Computed values

1. Hf2TaS5Se (P3m1, #156): DFT-LDA D(E) averaged from about 0.2 eV below to about 0.2 eV above EF 0.290 states/eV per atom
2. Ta2NbRu3 (P4/mmm, #123): GGA-PBE D(E) averaged from about 0.2 eV below to about 0.2 eV above EF 0.760 states/eV per atom